Calculations on the (101) surface plane of K₂PdBr₄ (P4/mmm, #123) with r²SCAN+rVV10 yield a surface energy σ of 0.25 J/m2.